First-principles data

Formula & Space group & Theory & Result \\
\hline
monoclinic Ga$_4$O$_8$Sn & C2/m & HSE06 & HSE06 conduction-band complexity factor 1; HSE06 conduction-band effective mass in the light-mass direction 0.27 m_0; HSE06 electron effective mass along the heaviest direction 0.32 m_0; smallest HSE06-calculated vertical energy difference between the electron band and the next band near the CB edge 2.95 eV; assured Fermi surface complexity factor for electrons from HSE06 1; assured electron DOS mass m$_{de}$ calculated with the HSE06 hybrid functional 0.29 m_0 \\
triclinic Al$_7$O$_{48}$RuW$_{12}$ & P1 & r2SCAN & mean atomic volume 15.6 Å3/atom \\